Computed values

CoP (P-6m2) by LDA -> average DOS within approximately ±0.2 eV of the Fermi level 0.707 states/eV per atom, avg. Fermi velocity vF 3.994 10⁵ m/s, energy difference ΔE with respect to the Pnma phase 266.2 meV per atom
KSbO₂S (P4mm), +6.75% shear strain between [001] and [110] by r2SCAN+D3(BJ) (remark: doubtful) -> average DOS within approximately ±0.2 eV of the Fermi level 0.216 states/eV per atom
GeSi4C5 (R3m), at 0.5 GPa by LDA -> average DOS within approximately ±0.2 eV of the Fermi level 0.179 states/eV per atom
MgGePBi (R3m), at 8 GPa by revPBE (remark: doubtful) -> average DOS within approximately ±0.2 eV of the Fermi level 0.305 states/eV per atom
Ge2Al2Te5 (P-3m1), at 1 GPa by rev-vdW-DF2 (remark: doubtful) -> average DOS within approximately ±0.2 eV of the Fermi level 0.134 states/eV per atom
rock-salt SnP (Fm-3m), +4.5% uniaxial strain along [001] by SCAN -> average DOS within approximately ±0.2 eV of the Fermi level 0.331 states/eV per atom, avg. Fermi velocity vF 13.07 10⁵ m/s, energy difference ΔE with respect to the unstrained lattice 19.09 meV per atom, uniaxial stress σ (positive in tension) 5.837 GPa
L12 ScAl₃, at 4 GPa by PBE -> average DOS within approximately ±0.2 eV of the Fermi level 0.318 states/eV per atom, avg. Fermi velocity vF 7.345 10⁵ m/s, direction-averaged Drude plasma frequency 5.812 eV, mean ρ0 × λ over crystal directions 12.99 10⁻¹⁶ Ω m²
CrFe₂Ni (P4mm) by LDA -> average DOS within approximately ±0.2 eV of the Fermi level 1.683 states/eV per atom, avg. Fermi velocity vF 2.112 10⁵ m/s, spin polarization near EF -1.52 %, largest local magnetic moment (spin contribution) 2.147 μ_B
Ti₄CN₃ (Cmmm), +1.6% biaxial strain in the (010) plane, other dimensions held by PBEsol -> average DOS within approximately ±0.2 eV of the Fermi level 0.371 states/eV per atom, energy difference ΔE with respect to the unstrained lattice 10.43 meV per atom, mean in-plane stress σ∥ (positive = tensile) 10.80 GPa
rock-salt HfC, -0.5% biaxial strain in the (110) plane by optB88-vdW -> average DOS within approximately ±0.2 eV of the Fermi level 0.140 states/eV per atom, energy difference ΔE with respect to the unstrained lattice 1.040 meV per atom, mean in-plane stress σ∥ (positive = tensile) -2.927 GPa
MnFe2Ni3 (P2/m) by PBEsol -> average DOS within approximately ±0.2 eV of the Fermi level 0.780 states/eV per atom, spin polarization near EF -32.37 %, largest local magnetic moment (spin contribution) 3.238 μ_B
MoMnP2 (P-3m1) by revPBE -> average DOS within approximately ±0.2 eV of the Fermi level 0.525 states/eV per atom, avg. Fermi velocity vF 3.769 10⁵ m/s, spin polarization near EF -0.14 %, largest local magnetic moment (spin contribution) 1.765 μ_B
MnSe (P4/nmm) by rev-vdW-DF2 -> average DOS within approximately ±0.2 eV of the Fermi level 0.561 states/eV per atom, avg. Fermi velocity vF 2.728 10⁵ m/s, spin polarization near EF 33.59 %, largest local magnetic moment (spin contribution) 1.473 μ_B, direction-averaged Drude plasma frequency 2.699 eV, ωp (basal plane) 3.245 eV
MnZn₃ (Cmmm), on the lattice of MnCu3 by PBEsol -> average DOS within approximately ±0.2 eV of the Fermi level 0.621 states/eV per atom, avg. Fermi velocity vF 3.469 10⁵ m/s, spin polarization near EF -13.91 %, largest local magnetic moment (spin contribution) 2.110 μ_B [measured: unstrained MnZn3 (α): ordered moment 2.5 μB (for Mn, neutron diffraction)]
MoSi2-type Ti₂Pd (I4/mmm) by optB88-vdW -> average DOS within approximately ±0.2 eV of the Fermi level 0.666 states/eV per atom, avg. Fermi velocity vF 3.962 10⁵ m/s
AgAl (R3̄m), +2.4% biaxial strain in the (0001) plane, other dimensions held by rSCAN -> average DOS within approximately ±0.2 eV of the Fermi level 0.324 states/eV per atom, avg. Fermi velocity vF 10.77 10⁵ m/s
ScMo₂Cr (P2/m) by r2SCAN -> average DOS within approximately ±0.2 eV of the Fermi level 0.956 states/eV per atom, avg. Fermi velocity vF 3.748 10⁵ m/s
WMo (Ama2), +0.8% biaxial strain in the (010) plane by optB88-vdW -> average DOS within approximately ±0.2 eV of the Fermi level 0.437 states/eV per atom
W3Re (Immm), +1.5% uniaxial strain along [001] by r2SCAN -> average DOS within approximately ±0.2 eV of the Fermi level 0.586 states/eV per atom, avg. Fermi velocity vF 6.451 10⁵ m/s, energy difference ΔE with respect to the unstrained lattice 4.632 meV per atom, uniaxial stress σ (positive in tension) 6.439 GPa
Ni₂GaAl (P4/mmm) by PBE -> average DOS within approximately ±0.2 eV of the Fermi level 0.428 states/eV per atom, avg. Fermi velocity vF 6.880 10⁵ m/s
Mo₄MnFeB₄ (P4/m) by PBEsol -> average DOS within approximately ±0.2 eV of the Fermi level 0.474 states/eV per atom, spin polarization near EF -15.79 %, largest local magnetic moment (spin contribution) 1.812 μ_B
Zr₂CrB₂ (P4/mbm), +3% biaxial strain in the (001) plane by r2SCAN (remark: not the ground state) -> average DOS within approximately ±0.2 eV of the Fermi level 0.576 states/eV per atom, spin polarization near EF -57.57 %, largest local magnetic moment (spin contribution) 2.126 μ_B
TiTaRuCo₅ (Pmm2), +2% biaxial strain in the (100) plane by PBEsol (remark: doubtful: it relaxed to a cell whose proportions differ from the given one's by over 8%) -> average DOS within approximately ±0.2 eV of the Fermi level 1.169 states/eV per atom, energy difference ΔE with respect to the unstrained lattice 9.978 meV per atom, mean in-plane stress σ∥ (positive = tensile) 6.775 GPa
MnNiBAs (Pm), at 6 GPa by RPBE -> average DOS within approximately ±0.2 eV of the Fermi level 0.454 states/eV per atom, spin polarization near EF 11.84 %, largest local magnetic moment (spin contribution) 1.815 μ_B